| Compound | Functional | Remark | 0 K thermochemical threshold energy [eV] |
|---|---|---|---|
| dissociative electron attachment to gas-phase SiH(OSiH3) yielding H⁻ and Si(OSiH3) | PBE0-D3(BJ)//ωB97X-D3(BJ) | not checked against measurements | 2.40 |